Compound & Symmetry & System & Theory & Remark & Result \\
\hline
Ag2Ti2P2S11 & Pnma & - & r²SCAN+rVV10 & - & nearest neighbours (P–S) 2.00 Å; nearest neighbours (S–S) 2.03 Å; nearest neighbours (Ti–S) 2.31 Å; nearest neighbours (Ag–S) 2.56 Å \\
C18H10Cl8CuF4N2S2 & P-1 & (10-1) surface, ending in H over Cl, from the bulk band edges & r²SCAN+rVV10 & - & ionization energy 5.56 eV \\
Si1.5Ge0.5ON2 & Cmc21 & random alloy & HSE & - & calculated band gap with spin-orbit coupling 5.90 eV; calculated gap bowing 1.04 eV \\
ordered Mg$_{0.5}$Zn$_{0.5}$S (110) surface & Pna2$_{1}$ & terminated by ZnS over MgS, from the bulk band edges & HSE & - & ionization energy 6.97 eV \\
Fe$_{2}$MnSi (111) surface & Fm-3m & terminated by Mn over Fe & r²SCAN & - & work function 3.42 eV \\
CdP2 & Pna21 & Se on P's site, site 4a at 0.01 0.73 0.15, in the growth that favours it most & r²SCAN with HSE06 band edges & further charges may be stable & formation energy with Fermi level in mid gap 1.50 eV \\
C (carbon) & Fd-3m & In$_{\mathrm{C}}$ defect & r²SCAN with HSE06 band edges & - & unpaired electrons (charge +1) 2; unpaired electrons (charge 0) 1; unpaired electrons (charge -1) 0.00 \\
ordered In$_{0.75}$Al$_{0.25}$As & P-43m & As$_{\mathrm{Al}}$ defect & r²SCAN+rVV10 with HSE06 band edges & - & transition level above valence band (+2/+1) 0.34 eV; transition level below conduction band (+2/+1) 0.69 eV; transition level above valence band (+1/0) 0.73 eV; transition level below conduction band (+1/0) 0.31 eV \\
Si$_{3}$N$_{4}$ (silicon nitride) & P6$_{3}$/m & diffusion of interstitial Al, β-phase, charge state +1 & HSE & - & migration barrier (along [0 0 1]) 0.41 eV \\
BeO & P63mc & Ga migration by the interstitial mechanism, wurtzite, charge +1 & HSE & - & migration barrier (within the (0 0 1) plane) 1.53 eV \\
Dy$_{2}$CuGe$_{6}$ (011) surface & Amm2 & terminated by half a plane of Ge over Ge and Ge & r²SCAN & - & work function 4.41 eV \\
C-type yttrium oxide & - & Al$_{\mathrm{Y}}$–Al$_{\mathrm{Y}}$ complex & PBE0 & the host may rearrange around Al_Y–Al_Y(+2) & binding energy (positive if they attract) (Al_Y(+1) + Al_Y(+1) → Al_Y–Al_Y(+2)) 0.67 eV \\
4H-aluminum nitride & - & Va$_{\mathrm{N}}$ defect, site 2a at 0 0 0.31 & HSE & - & transition level above valence band (0/-1) 4.65 eV; transition level below conduction band (0/-1) 0.66 eV \\
B$_{0.933}$Mn$_{0.067}$N & P6$_{3}$/mmc & disordered solid solution & HSE & The cell didn't keep the structure that is given, since its atoms moved up to 1.2 Å from their sites and it was strained by 9%, so its values are those of a distorted form & calculated band gap 2.65 eV \\
Li$_{2}$(OH)I & Pnma & H$_{\mathrm{i}}$ defect, in the growth that favours it most & r²SCAN with HSE06 band edges & - & formation energy with Fermi level at valence band top (charge +1) -0.97 eV; formation energy with Fermi level at valence band top (charge 0) 2.88 eV; formation energy with Fermi level at valence band top (charge -1) 5.63 eV \\
2H-tungsten disulfide & - & Va$_{\mathrm{W}}$–Re$_{\mathrm{W}}$ complex & r²SCAN & Re_W–v_W(-3) may not be converged & transition level above valence band (-2/-3) 1.21 eV \\